Calculated properties

When Zr$_{6}$ON$_{2}$ [Pnnm] is calculated with r²SCAN, the energy of the lowest plasmon mode is 15.27 eV and the spectral width of the indefinite-permittivity range is 0.00 eV.
We ran r²SCAN on hexagonal Mg$_{2}$Ni and found that its energy of the lowest plasmon mode is 11.46 eV.